DFT results

When KCu2Si2 (space group I4/mmm) is calculated with DFT (r2SCAN), the mean atomic volume is 17.5 Å^3/atom.
We ran DFT (r2SCAN) on the (001) Pd6AsS surface (space group P2_1/c) (remark: on (001), with the saddle 0.02 eV below the gas) and found that its activation barrier E_a for dissociative adsorption of H2(g) calculated with the r2SCAN functional is 0 eV.
When Y3ScS6 (space group P2_1/m) is calculated with hybrid DFT (HSE06), the theoretical E_g^dir is 1.36 eV and the theoretical fundamental gap including spin–orbit effects is 1.35 eV.
When Rh2Ir2Si3As (space group P2_1/c) is calculated with DFT (r2SCAN), the mean atomic volume is 14.6 Å^3/atom.
We ran derived from HSE06, and from the study of self-trapping (r2SCAN+rVV10, with the carrier's self-interaction removed), with any spin-orbit correction on (NH4)3NaSn4F12 (space group P1) and found that its theoretical bandgap with any SOC correction, minus the depth of the hole polaron level is 1.69 eV.
We ran DFT (r2SCAN) on CaPt5 (space group P6/mmm) and found that its K_0 is 186 GPa.
When the (10-1) Mg2Zn5O7 surface (space group P2_1) is calculated with DFT (r2SCAN) (remark: on (10−1), next to O and Zn), the DFT-r2SCAN energy of side-by-side H2 dissociation products is -0.44 eV.
When Ni3Mn3(AsO4)4 (space group R32) is calculated with r2SCAN+U, the modulus of rigidity (G) is 58 GPa and the modulus of elasticity is 153 GPa.
We ran r2SCAN+U+rVV10 on TiF4 (space group P1) and found that its mean atomic volume is 14.0 Å^3/atom.
We ran DFT (r2SCAN) on LuAuO2 (space group P63/mmc) and found that its ρ is 10.74 g cm⁻³, its decomposition energy (negative if stable) is 57 meV per atom and its cohesion energy is 5.78 eV atom⁻¹.
We ran r2SCAN+U+rVV10 on MnInReO7 (space group P-3) and found that its ρ is 6.01 g cm⁻³.
When the (001) VZn surface (space group Cmme) is calculated with DFT (r2SCAN), the surface energy σ is 1.28 J/m².
When RbNa3Lu4Hf2O12 (space group C2/m) is calculated with DFT (r2SCAN), the mean atomic volume is 15.8 Å^3/atom.
We ran a learned potential, on slabs that it relaxed and DFT didn't on SrMgZn3Se5 (space group P2_13) and found that its area-weighted surface energy of the Wulff shape (MLIP-relaxed slabs, no DFT relaxation) is 0.54 J/m², its Wulff area fraction of the main facet family from slabs relaxed with a machine-learning potential but not with DFT is 59 %, its flatness of the equilibrium crystal shape from slabs relaxed with a machine-learning potential rather than DFT is 1, its elongation of the equilibrium crystal shape from slabs relaxed with a machine-learned potential rather than DFT is 1 and its sphericity Ψ of the Wulff construction from slabs optimized with a machine-learned interatomic potential and not with DFT is 0.96.
When Mo11TcGe12Si12 (space group Amm2) is calculated with DFT (r2SCAN), the K_0 is 197 GPa.
When AlP (space group P6_3mc) is calculated with r2SCAN+rVV10, the ρ is 2.35 g cm⁻³, the decomposition energy (negative if stable) is -559 meV per atom and the cohesion energy is 4.37 eV atom⁻¹. Measurements on AlP (F-43m) find a cohesive energy of 4.21 eV per atom (atomisation enthalpy). Measurements on AlP (zincblende, F-43m) find a density of 2.401 g/cm³.
We ran r2SCAN+U on Ca2Ti5O9 (space group Pmm2) and found that its ρ is 4.10 g cm⁻³ and its decomposition energy (negative if stable) is 158 meV per atom.
When Ta4W18SbP (space group P4mm) is calculated with DFT (r2SCAN), the ΔH_f is -0.05 eV atom⁻¹.
We ran DFT (r2SCAN) on LuAlO3 (space group P6_3/mmc) and found that its modulus of rigidity (G) is 99 GPa and its modulus of elasticity is 255 GPa.
When Hf3ZrC4 (space group Cmmm) is calculated with DFT (r2SCAN), the total magnetic moment per atom is 0.00 Bohr magnetons per atom.
We ran r2SCAN+rVV10 on BaSnN2 (space group Cmce) and found that its total magnetic moment per atom is 0.00 Bohr magnetons per atom.
We ran DFT (r2SCAN) on Rb2CdO2 (space group P2/c) and found that its mean atomic volume is 22.5 Å^3/atom.
We ran r2SCAN+rVV10 on the (110) surface of Ga2GeTe (space group I-42d) and found that its VBM depth below vacuum is 4.81 eV.
When tetragonal perovskite TiSnO3 is calculated with r2SCAN+U, the mean atomic volume is 13.3 Å^3/atom.
We ran DD-r2SCANH with spin-orbit coupling on LiCu3HfTe4 (space group P-43m) and found that its minimum direct energy gap less the fundamental gap with the dielectric-dependent hybrid DD-r²SCANH is 0.26 eV.
We ran r2SCANh on Ba12Mn23BeP24 (space group I222) and found that its ρ is 4.65 g cm⁻³ and its decomposition energy (negative if stable) is 7 meV per atom.
When ScHf8TiN12 (space group P-1) is calculated with DFT (r2SCAN), the ΔH_f is -1.91 eV atom⁻¹.
When FeSn4 (space group P4/mmm) is calculated with DFT (r2SCAN), the largest atomic magnetic moment is 2.73 μ_B, the J_s is 0.00 T, the abs(P(E_F)) is 0.00 % and the min(E_non-FM) − E_FM is -121 meV per magnetic atom.
We ran the study of a defect (r2SCAN, against HSE06's band edges) on Na_i in MgBeAl2Si2N6 (space group Pc) and found that its defect formation energy E_f (E_F at midgap, most favorable chemical potentials) is 4.62 eV and its Na_i formation energy (E_F at midgap, elemental Na reference) is 4.62 eV.
We ran DFT (r2SCAN) on TiO2 (space group Pnnm) and found that its total magnetic moment per atom is 0.00 Bohr magnetons per atom.
We ran B3LYP on Ca27SnC27Se8 (space group P-6m2) and found that its mean atomic volume is 19.7 Å^3/atom.
We ran r2SCAN+rVV10 on LiMg2InTe4 (space group Pmn2_1) (spin-paired calculation) and found that its mean atomic volume is 33.1 Å^3/atom.